{"compound": "reactant complex of the gas-phase reaction Si(CH3)2(N(CH3)2)2 + Si(NH2)(OSiH3)3 → Si(CH3)2(N(CH3)2)(NHSi(OSiH3)3) + HN(CH3)2", "system": "singlet; second reactant: a molecular model of an amino group on oxide; surface modeled: silicon oxynitride", "method": "ωB97X-D3(BJ)", "H–N separation for the bond created by the reaction [angstrom]": 2.04, "bond order (Mayer) of the H–N bond formed on going from reactants to products": 0.05}
{"compound": "gas-phase reaction HN(CH3)2 + Si(OCH3)(OSiH3)3 → CH3OH + Si(OSiH3)3(N(CH3)2)", "system": "second reactant: a molecular model of a methoxy group; surface modeled: silica", "method": "ωB97X-D3(BJ)", "reacting H-N bond length in reactant 1 [angstrom]": 1.01, "H–N Mayer bond order in the first reactant (reacting bond)": 0.98, "R_Si–O (reacting bond in reactant 2) [angstrom]": 1.62, "second-reactant Mayer bond order for the Si–O bond that undergoes reaction": 1.24, "Hirshfeld charge of the reacting Si atom in the second reactant [e]": 0.6}
{"compound": "product complex of the gas-phase protolysis Ta((CH3)3CN)(N(CH3)2)3 + HCl → Ta((CH3)3CN)(N(CH3)2)2Cl + HN(CH3)2", "system": "singlet state", "method": "ωB97X-D3(BJ)", "H–N separation for the bond created by the reaction [angstrom]": 1.02, "bond order (Mayer) of the H–N bond formed on going from reactants to products": 0.94}
{"compound": "transition state of the gas-phase reaction Mo(MeCp)(CO)(NO) + Si(NH2)4 → MoH(NHSi(NH2)3)(MeCp)(CO)(NO)", "system": "singlet path; second reactant: a molecular model of an amino group; surface modeled: silicon nitride", "method": "ωB97X-D3(BJ)", "breaking H–N bond length [angstrom]": 1.58, "bond order (Mayer) of the H–N bond undergoing cleavage": 0.18, "length of the forming Mo–H bond [angstrom]": 1.72, "Mayer's bond order for the nascent molybdenum-hydrogen bond": 0.54, "length of the forming Mo–N bond [angstrom]": 2.14, "Mayer's bond order for the nascent molybdenum-nitrogen bond": 0.60}